DFT results

Formula	Symmetry	Method	Volume [Å³ per atom]
Cs₂MnZnAs₂	Pccm	r²SCAN+rVV10	27.9